Simulation summary

At the RPBE//rev-vdW-DF2 level, an adlayer of Cp on Si-terminated tetragonal MoSi2(112) (surface cell area 1.24 nm²) (remark: not checked against measurements; the surface itself rearranges; a forced packing, past saturation) shows an average formation energy per adsorbate at a coverage of 5.6 nm⁻², relative to gas-phase CH₄ and H₂ of 7.70 eV.
According to rev-vdW-DF2, NH₂ adlayer on the Al-terminated θ-CuAl₂(001) surface (surface cell area 1.46 nm²) (remark: not checked against measurements; the surface itself rearranges) has an average formation energy per adsorbate at a coverage of 8.2 nm⁻², relative to gas-phase NH₃ and H₂ of -0.92 eV and an average formation energy per adsorbate at a coverage of 10.9 nm⁻², relative to gas-phase NH₃ and H₂ of -0.85 eV.
According to r2SCAN+rVV10//rev-vdW-DF2, adsorbed I atoms on the Si-terminated RhSi(011) facet, MnP prototype, axis order b < a < c (surface cell area 1.58 nm²) (remark: not checked against measurements) has an average formation energy per adsorbate at a coverage of 0.6 nm⁻², relative to gas-phase I2 of -1.55 eV, an average formation energy per adsorbate at a coverage of 2.5 nm⁻², relative to gas-phase I2 of -1.59 eV, an average formation energy per adsorbate at a coverage of 3.8 nm⁻², relative to gas-phase I2 of -1.61 eV, an average formation energy per adsorbate at a coverage of 5.1 nm⁻², relative to gas-phase I2 of -1.59 eV, an average formation energy per adsorbate at a coverage of 6.3 nm⁻², relative to gas-phase I2 of -1.52 eV and an average formation energy per adsorbate at a coverage of 7.6 nm⁻², relative to gas-phase I2 of -1.45 eV.
At the RPBE//rev-vdW-DF2 level, an adlayer of Cp on Si/Ti-terminated C54-TiSi2(131) (axes a < b < c) (surface cell area 1.11 nm²) (remark: not checked against measurements; a forced packing, past saturation) shows an average formation energy per adsorbate at a coverage of 4.5 nm⁻², relative to gas-phase CH₄ and H₂ of 7.12 eV and an average formation energy per adsorbate at a coverage of 5.4 nm⁻², relative to gas-phase CH₄ and H₂ of 7.69 eV.
At the r2SCAN+rVV10//rev-vdW-DF2 level, the Si-terminated PtSi(011) surface with adsorbed F atoms (lattice axes b < a < c) (surface cell area 1.58 nm²) (remark: not checked against measurements) shows an average formation energy per adsorbate at a coverage of 0.6 nm⁻², relative to gas-phase F₂ of -4.85 eV, an average formation energy per adsorbate at a coverage of 2.5 nm⁻², relative to gas-phase F₂ of -4.86 eV and an average formation energy per adsorbate at a coverage of 5.1 nm⁻², relative to gas-phase F₂ of -4.87 eV.
According to RPBE//rev-vdW-DF2, CH₃O adsorbed on Mo(111) (surface cell area 1.2 nm²) (remark: the surface itself rearranges; a forced packing, past saturation) has a mean formation energy per adsorbate at 14.1 per nm², referenced to CH₄(g), H₂O(g) and H₂(g) of 1.92 eV.
At the optB88-vdW//rev-vdW-DF2 level, BH adsorbed on W(110) (surface cell area 1.14 nm²) shows an average formation energy per adsorbate at a coverage of 0.9 nm⁻², relative to gas-phase BH₃ and H₂ of -1.80 eV, an average formation energy per adsorbate at a coverage of 5.3 nm⁻², relative to gas-phase BH₃ and H₂ of -1.97 eV, an average formation energy per adsorbate at a coverage of 7.9 nm⁻², relative to gas-phase BH₃ and H₂ of -1.91 eV, an average formation energy per adsorbate at a coverage of 14.1 nm⁻², relative to gas-phase BH₃ and H₂ of -1.84 eV, an average formation energy per adsorbate at a coverage of 16.7 nm⁻², relative to gas-phase BH₃ and H₂ of -1.71 eV and an average formation energy per adsorbate at a coverage of 19.3 nm⁻², relative to gas-phase BH₃ and H₂ of -1.57 eV.
At the r2SCAN+rVV10//rev-vdW-DF2 level, Al(CH₃) adsorbed on Ir(111) (surface cell area 1.03 nm²) (remark: not checked against measurements; at best metastable in rev-vdW-DF2; a forced packing, past saturation) shows a ΔEf per adsorbate at 12.6 nm^-2 vs. Al(s), CH₄(g), H₂(g), mean of -0.38 eV.
At the rev-vdW-DF2 level, the Si-terminated IrSi(011) surface with adsorbed F atoms (lattice axes b < a < c) (surface cell area 1.57 nm²) (remark: not checked against measurements; the surface itself rearranges; lies above a mixture of thinner and denser layers in rev-vdW-DF2; may be far too high, as forms that rebuild the surface were set aside) shows an average formation energy per adsorbate at a coverage of 10.2 nm⁻², relative to gas-phase F₂ of -3.58 eV.
According to RPBE//rev-vdW-DF2, atomic N adlayer on Co/Si-terminated CoSi₂(110) (surface cell area 1.21 nm²) (remark: not checked against measurements; the surface itself rearranges; lies above a mixture of thinner and denser layers in rev-vdW-DF2) has an average formation energy per adsorbate at a coverage of 7.4 nm⁻², relative to gas-phase N₂ of 0.06 eV.
According to r2SCAN+rVV10//rev-vdW-DF2, I/Pt(111) adlayer system with atomic I (surface cell area 1.29 nm²) has an average formation energy per adsorbate at a coverage of 0.8 nm⁻², relative to gas-phase I2 of -2.21 eV, an average formation energy per adsorbate at a coverage of 1.6 nm⁻², relative to gas-phase I2 of -2.13 eV, an average formation energy per adsorbate at a coverage of 2.3 nm⁻², relative to gas-phase I2 of -2.07 eV, an average formation energy per adsorbate at a coverage of 3.1 nm⁻², relative to gas-phase I2 of -2.00 eV, an average formation energy per adsorbate at a coverage of 3.9 nm⁻², relative to gas-phase I2 of -1.92 eV and an average formation energy per adsorbate at a coverage of 4.7 nm⁻², relative to gas-phase I2 of -1.83 eV.
At the RPBE//rev-vdW-DF2 level, an adsorbate layer of NH₂ on RuAl(100) with Al termination (surface cell area 1.07 nm²) (remark: not checked against measurements) shows an average formation energy per adsorbate at a coverage of 0.9 nm⁻², relative to gas-phase NH₃ and H₂ of -0.75 eV, an average formation energy per adsorbate at a coverage of 3.7 nm⁻², relative to gas-phase NH₃ and H₂ of -0.68 eV, an average formation energy per adsorbate at a coverage of 5.6 nm⁻², relative to gas-phase NH₃ and H₂ of -0.61 eV, an average formation energy per adsorbate at a coverage of 7.4 nm⁻², relative to gas-phase NH₃ and H₂ of -0.54 eV, an average formation energy per adsorbate at a coverage of 12.1 nm⁻², relative to gas-phase NH₃ and H₂ of -0.06 eV and an average formation energy per adsorbate at a coverage of 14.9 nm⁻², relative to gas-phase NH₃ and H₂ of 0.42 eV.
At the RPBE//rev-vdW-DF2 level, an adlayer of EtCp on Ru(101̄1) (surface cell area 0.93 nm²) (remark: not checked against measurements; a forced packing, past saturation) shows an average formation energy per adsorbate at a coverage of 4.3 nm⁻², relative to gas-phase CH₄ and H₂ of 8.67 eV.
According to r2SCAN+rVV10//rev-vdW-DF2, CH adlayer on the Si/Ti-terminated Ti₅Si₃(0001) surface (surface cell area 1.44 nm²) (remark: not checked against measurements; run without spin, with rev-vdW-DF2's change with spin added) has an average formation energy per adsorbate at a coverage of 2.1 nm⁻², relative to gas-phase CH₄ and H₂ of 0.34 eV.
According to r2SCAN+rVV10//rev-vdW-DF2, Ir/IrAl(110) adlayer system with atomic Ir on the mixed Al/Ir termination (surface cell area 1.02 nm²) (remark: not checked against measurements) has an average formation energy per adsorbed species at 1.0 per square nanometre, referred to solid iridium of 1.82 eV and an average formation energy per adsorbed species at 15.6 per square nanometre, referred to solid iridium of 0.35 eV.
At the rev-vdW-DF2 level, an adlayer of dmap on Al/Ni-terminated NiAl(110) (1.64 nm² cell, dmap: 1-dimethylamino-2-propoxide) (remark: not checked against measurements; the surface itself rearranges; at best metastable in rev-vdW-DF2; a forced packing, past saturation) shows an integral formation energy per adsorbate at 4.9 nm⁻² coverage, vs. CH₄(g), H₂O(g), NH₃(g) and H₂(g) of 4.30 eV.
At the optB88-vdW//rev-vdW-DF2 level, an atomic P overlayer on CsCl-type RuSi(110) terminated by both Ru and Si (surface cell area 0.97 nm²) (remark: not checked against measurements; lies above a mixture of thinner and denser layers in rev-vdW-DF2) shows an average formation energy per adsorbate at a coverage of 12.3 nm⁻², relative to gas-phase PH₃ and H₂ of -0.51 eV.
At the rev-vdW-DF2 level, atomic H adlayer on Si-terminated Mo₅Si₃(110) (surface cell area 1.01 nm²) (remark: not checked against measurements) shows an average formation energy per adsorbate at a coverage of 13.9 nm⁻², relative to gas-phase H₂ of -0.18 eV, an average formation energy per adsorbate at a coverage of 15.9 nm⁻², relative to gas-phase H₂ of -0.14 eV, an average formation energy per adsorbate at a coverage of 19.9 nm⁻², relative to gas-phase H₂ of -0.07 eV and an average formation energy per adsorbate at a coverage of 23.9 nm⁻², relative to gas-phase H₂ of 0.01 eV.
At the rev-vdW-DF2 level, CH₃C adsorbed on Rh(211) (surface cell area 1.07 nm²) shows an average formation energy per adsorbate at a coverage of 9.4 nm⁻², relative to gas-phase CH₄ and H₂ of 1.45 eV and an average formation energy per adsorbate at a coverage of 11.2 nm⁻², relative to gas-phase CH₄ and H₂ of 1.79 eV.
At the rev-vdW-DF2 level, an adlayer of SiCl on Ni/Si-terminated NiSi(010) (axes b < a < c) (1.16 nm² cell) (remark: not checked against measurements) shows a mean formation energy per adsorbate at 0.9 per nm², referenced to SiH₄(g), HCl(g) and H₂(g) of -1.85 eV, a mean formation energy per adsorbate at 6.9 per nm², referenced to SiH₄(g), HCl(g) and H₂(g) of -2.01 eV, a mean formation energy per adsorbate at 7.8 per nm², referenced to SiH₄(g), HCl(g) and H₂(g) of -1.79 eV and a mean formation energy per adsorbate at 8.7 per nm², referenced to SiH₄(g), HCl(g) and H₂(g) of -1.60 eV.
At the rev-vdW-DF2 level, aluminum adlayer on CoAl(110) with mixed Al/Co termination (surface cell area 0.91 nm²) (remark: not checked against measurements) shows an average formation energy per adsorbed species at 1.1 per square nanometre, referred to solid aluminum of -0.56 eV, an average formation energy per adsorbed species at 4.4 per square nanometre, referred to solid aluminum of -0.57 eV, an average formation energy per adsorbed species at 6.6 per square nanometre, referred to solid aluminum of -0.58 eV, an average formation energy per adsorbed species at 8.8 per square nanometre, referred to solid aluminum of -0.57 eV, an average formation energy per adsorbed species at 11.0 per square nanometre, referred to solid aluminum of -0.55 eV and an average formation energy per adsorbed species at 13.2 per square nanometre, referred to solid aluminum of -0.53 eV.
At the RPBE//rev-vdW-DF2 level, the CH₃CH(CH₃)O(ads) layer on TiSi(210) (Si-term., b < c < a) (surface cell area 0.97 nm²) (remark: not checked against measurements) shows a mean formation energy per adsorbate at 1.0 per nm², referenced to CH₄(g), H₂O(g) and H₂(g) of 1.83 eV, a mean formation energy per adsorbate at 2.1 per nm², referenced to CH₄(g), H₂O(g) and H₂(g) of 1.85 eV, a mean formation energy per adsorbate at 3.1 per nm², referenced to CH₄(g), H₂O(g) and H₂(g) of 1.94 eV, a mean formation energy per adsorbate at 4.1 per nm², referenced to CH₄(g), H₂O(g) and H₂(g) of 2.03 eV and a mean formation energy per adsorbate at 5.1 per nm², referenced to CH₄(g), H₂O(g) and H₂(g) of 2.61 eV.
At the RPBE//rev-vdW-DF2 level, a layer of Cl adatoms on the Ni-terminated (100) face of delta-phase Ni₂Si (axes b < a < c) (surface cell area 1.05 nm²) (remark: not checked against measurements; the surface itself rearranges; at best metastable in rev-vdW-DF2) shows an average formation energy per adsorbate at a coverage of 11.5 nm⁻², relative to gas-phase Cl₂ of -0.81 eV and an average formation energy per adsorbate at a coverage of 12.4 nm⁻², relative to gas-phase Cl₂ of -0.61 eV.
According to r2SCAN+rVV10//rev-vdW-DF2, SiH₃ adsorbed on Cu(111) (surface cell area 0.9 nm²) (remark: at best metastable in rev-vdW-DF2) has an average formation energy per adsorbate at a coverage of 8.9 nm⁻², relative to gas-phase SiH₄ and H₂ of -0.17 eV.
At the optB88-vdW//rev-vdW-DF2 level, an adsorbed Cp layer on the Si-terminated TaSi₂(101̄2) surface (surface cell area 1.53 nm²) (remark: not checked against measurements) shows an average formation energy per adsorbate at a coverage of 4.6 nm⁻², relative to gas-phase CH₄ and H₂ of 5.63 eV, an average formation energy per adsorbate at a coverage of 5.2 nm⁻², relative to gas-phase CH₄ and H₂ of 5.81 eV and an average formation energy per adsorbate at a coverage of 5.9 nm⁻², relative to gas-phase CH₄ and H₂ of 6.04 eV.
At the r2SCAN+rVV10//rev-vdW-DF2 level, CH₃O adlayer on the Al/Sc-terminated Al₃Sc(111) surface (surface cell area 1.16 nm²) (remark: not checked against measurements) shows a mean formation energy per adsorbate at 0.9 per nm², referenced to CH₄(g), H₂O(g) and H₂(g) of -0.56 eV, a mean formation energy per adsorbate at 3.4 per nm², referenced to CH₄(g), H₂O(g) and H₂(g) of -0.48 eV, a mean formation energy per adsorbate at 5.2 per nm², referenced to CH₄(g), H₂O(g) and H₂(g) of -0.41 eV, a mean formation energy per adsorbate at 6.9 per nm², referenced to CH₄(g), H₂O(g) and H₂(g) of -0.32 eV, a mean formation energy per adsorbate at 8.6 per nm², referenced to CH₄(g), H₂O(g) and H₂(g) of -0.22 eV and a mean formation energy per adsorbate at 10.3 per nm², referenced to CH₄(g), H₂O(g) and H₂(g) of -0.10 eV.
At the rev-vdW-DF2 level, the OH(ads) layer on HfSi(210) (Si-term., b < c < a) (surface cell area 1.07 nm²) (remark: not checked against measurements; lies above a mixture of thinner and denser layers in rev-vdW-DF2) shows an average formation energy per adsorbate at a coverage of 5.6 nm⁻², relative to gas-phase H₂O and H₂ of -1.13 eV and an average formation energy per adsorbate at a coverage of 11.2 nm⁻², relative to gas-phase H₂O and H₂ of -0.95 eV.
According to r2SCAN+rVV10//rev-vdW-DF2, atomic I adlayer on Co/Si-terminated CoSi(100) (surface cell area 1.17 nm²) (remark: not checked against measurements; at best metastable in rev-vdW-DF2; the slab's lower magnetic state isn't used) has an average formation energy per adsorbate at a coverage of 7.7 nm⁻², relative to gas-phase I2 of -1.25 eV.
At the rev-vdW-DF2 level, an adlayer of atomic Ni on Si-terminated NiSi2(111) (1.15 nm² cell) (remark: not checked against measurements; lies above a mixture of thinner and denser layers in rev-vdW-DF2) shows an average formation energy per adsorbed species at 5.2 per square nanometre, referred to solid nickel of -0.20 eV.
According to rev-vdW-DF2, an adlayer of NbCp on Si-terminated NbSi2(10-12) (surface cell area 1.53 nm²) (remark: not checked against measurements; the program warned about an electronic state) has a ΔEf per adsorbate at 5.2 nm^-2 vs. Nb(s), CH₄(g), H₂(g), mean of 5.59 eV.
According to r2SCAN+rVV10//rev-vdW-DF2, an adlayer of MoCp on Si-terminated Mo3Si(110) (surface cell area 2.03 nm²) (remark: not checked against measurements) has a ΔEf per adsorbate at 0.5 nm^-2 vs. Mo(s), CH₄(g), H₂(g), mean of 4.89 eV, a ΔEf per adsorbate at 1.0 nm^-2 vs. Mo(s), CH₄(g), H₂(g), mean of 4.92 eV, a ΔEf per adsorbate at 1.5 nm^-2 vs. Mo(s), CH₄(g), H₂(g), mean of 4.97 eV, a ΔEf per adsorbate at 2.0 nm^-2 vs. Mo(s), CH₄(g), H₂(g), mean of 4.96 eV, a ΔEf per adsorbate at 3.0 nm^-2 vs. Mo(s), CH₄(g), H₂(g), mean of 5.28 eV and a ΔEf per adsorbate at 3.4 nm^-2 vs. Mo(s), CH₄(g), H₂(g), mean of 5.44 eV.